First-principles data

With PBEsol+D3, we obtain for a neutral Ge-on-Si antisite (next to 4 C) in Si2CGe in R3m (32-atom cell) a density of states within about 0.4 eV of the Fermi level of 0.205 states/eV per atom.
Calculations on a neutral Ni-on-Al antisite in NiAl in R-3m (under +1.6% of biaxial strain in the (0001) plane ({111} on the underlying cubic axes), 32-atom cell) with DFT-r2SCAN yield a density of states within about 0.4 eV of the Fermi level of 0.515 states/eV per atom.
Calculations on W2MoN3 in P-6m2 (under +2% of biaxial strain in the (0001) plane) with DFT (LDA) yield a density of states within about 0.4 eV of the Fermi level of 0.541 states/eV per atom.
Calculations on rhombohedral CGe2Si2 in R3m with GFN1-xTB (tight binding) yield a density of states within about 0.4 eV of the Fermi level of 0.186 states/eV per atom, a shear modulus (Hill average) of 33.65 GPa, a Young's modulus (Hill average) of 89.75 GPa, an elastic constant C11 of 125.7 GPa, an elastic constant C12 of 76.04 GPa and an elastic constant C13 of 55.88 GPa.
Calculations on the V(Au)^{×} defect in L12 AuCu3 (32-site supercell) with DFT-PBEsol yield a density of states within about 0.4 eV of the Fermi level of 0.292 states/eV per atom.
Calculations on the Mg(Au) defect (next to 2 Ag, 6 Au and 4 Pd) in monoclinic AgAu2Pd in P2/m (25% Mg substitution) with revPBE yield a density of states within about 0.4 eV of the Fermi level of 0.262 states/eV per atom.
Calculations on tetragonal Co16MoNbTi6 in I-42m with DFT-PBE yield a density of states within about 0.4 eV of the Fermi level of 1.473 states/eV per atom, a spin polarisation near the Fermi level of -8.43 % and a largest spin moment on one atom of 0.316 μB.
Calculations on monoclinic GePd5Pt3Si7 in Pm with DFT-PBEsol yield a density of states within about 0.4 eV of the Fermi level of 0.279 states/eV per atom and an energy of mixing from Pt8GeSi7 and Pd8GeSi7 in the Pm structure of -8.600 meV/atom.
With DFT-r2SCAN, we obtain for Ti2TaNbRu4 in P4/mmm (remark: doubtful) a density of states within about 0.4 eV of the Fermi level of 0.749 states/eV per atom.
Calculations on the In(Si) defect in orthorhombic ordered TiSi0.5Ge0.5 in Pmmm (site fraction 1/8) with AM05 yield a density of states within about 0.4 eV of the Fermi level of 0.655 states/eV per atom.
With DFT-PBE, we obtain for the Zn(Mg) defect (site 2 of 3) in triclinic MgSi in P-1 (site fraction 1/18) a density of states within about 0.4 eV of the Fermi level of 0.244 states/eV per atom.
With DFT (LDA), we obtain for the In(Sn) defect in full-Heusler MnNi2Sn (25% In substitution) a density of states within about 0.4 eV of the Fermi level of 0.685 states/eV per atom, a spin polarisation near the Fermi level of -28.12 %, a net spin moment of the cell of 15.56 μB and a largest spin moment on one atom of 3.273 μB.
With DFT-PBEsol, we obtain for hexagonal B8ScY3 in P6/mmm a density of states within about 0.4 eV of the Fermi level of 0.338 states/eV per atom and an energy of mixing from ScB2 and YB2 in the P6/mmm structure of 20.58 meV/atom.
With DFT-PBE, we obtain for the V(S)^{×} defect in trigonal PtS2Se2Ta in P-3m1 (24-site supercell) a density of states within about 0.4 eV of the Fermi level of 0.403 states/eV per atom.
With r²SCAN+SOC, we obtain for the (010) face of MnP-type PtSi (d_slab = 5.5 Å) a density of states within about 0.4 eV of the Fermi level of 0.420 states/eV per atom.
Calculations on the V(Hf)^{×} defect (site 4 of 4) in monoclinic CHf4N4Ti in Cm (30-site supercell) with DFT-PBEsol (remark: doubtful: the average over energy may be far from the value at the Fermi level itself, and can even change the other way) yield a density of states within about 0.4 eV of the Fermi level of 0.264 states/eV per atom.
Calculations on C substituting for N in rock-salt TiN in Fm-3m (1 in 16) with DFT-PBE yield a density of states within about 0.4 eV of the Fermi level of 0.414 states/eV per atom.
With DFT-PBEsol, we obtain for the As(Ge) defect (site 4 of 5) in orthorhombic ordered Sn0.375Ge0.625 in Pmc2_1 (10% As substitution) a density of states within about 0.4 eV of the Fermi level of 0.185 states/eV per atom.
With DFT-PBE, we obtain for O substituting for C (next to 2 Nb and 4 Ta) in TaNbCN in Pmm2 (1 in 8) a density of states within about 0.4 eV of the Fermi level of 0.442 states/eV per atom.
With DFT-PBEsol, we obtain for Zr substituting for Nb in NbCo2Ni in P4/mmm (25% Zr) a density of states within about 0.4 eV of the Fermi level of 0.793 states/eV per atom, a net spin moment of the cell of 3.871 μB and a largest spin moment on one atom of 0.535 μB.
Calculations on Cl substituting for B in Co2B in I4/mcm (1 in 8) with DFT-PBE yield a density of states within about 0.4 eV of the Fermi level of 1.051 states/eV per atom, a spin polarisation near the Fermi level of -54.46 %, a net spin moment of the cell of 15.94 μB and a largest spin moment on one atom of 1.056 μB.
With DFT-r2SCAN, we obtain for P substituting for C in Ge2SiC in Pmm2 (25% P) (remark: doubtful: the cells may differ in a second way, such as a distortion that only some of them made, so their differences needn't come from the stated change) a density of states within about 0.4 eV of the Fermi level of 0.181 states/eV per atom.
Calculations on Co3NiGe2 in Pm with SCAN yield a density of states within about 0.4 eV of the Fermi level of 0.556 states/eV per atom, a spin polarisation near the Fermi level of -20.38 % and a largest spin moment on one atom of 1.274 μB.
With TPSS, we obtain for Mn substituting for Co in CoNiB in Ima2 (25% Mn) a density of states within about 0.4 eV of the Fermi level of 0.815 states/eV per atom, a spin polarisation near the Fermi level of -27.17 %, a net spin moment of the cell of 5.776 μB and a largest spin moment on one atom of 2.857 μB.